At the PBE0 level, NiGa7Si8O28 [P1] shows a calculated E_gap of 3.63 eV.
According to HSE06, LiMg₃(PO₄)(P₂O₇) [#62] has a calculated E_gap of 7.47 eV.
According to HSE06, Ca₂Sn₃O₈ [#12] has a calculated E_gap of 4.32 eV.
According to r2SCAN, Sc₃MgPt₂ [#26] has a calculated E_gap of 0.00 eV.